Simulation summary

r2SCAN meta-GGA gives FeGeOSe (P212121) a mh* along c of 2.1 m_0, a hole effective mass along [100] of 3.6 m_0 and a hole effective mass along b of 4.8 m_0.